DFT results

DFT (r2SCAN) run on wurtzite GaN, point defect Rh_i, charge -1, atom: Ga with 4 N at 1.93 to 2.01 Å and 1 Rh at 2.49 Å, 2.5 Å from the defect finished: Bader charge of Ga (ground state) = 1.59 e, change in the Bader charge of Ga (from the perfect crystal) = -0.02 e
DFT (r2SCAN) run on ZrN [Fm-3m, no. 225], Ga_i migration finished: Bader charge of Ga (in the lowest state) = -0.92 e, magnetic moment of Ga (in the lowest state) = 0 μB, relaxation volume (in the lowest state) = 23.9 Å³, shortest Ga-N distance (in the lowest state) = 1.85 Å